DFT results

r2SCAN run on Al1 Fe1 Mn2(011) slab (space group Imm2, no. 44), terminated by Mn over Mn and Fe finished: vacuum work function = 3.66 eV